First-principles data

Task: estimate the DFT-PBE result for BeZnSe2 (space group P3m1).
Answer: E_form -0.70 eV per atom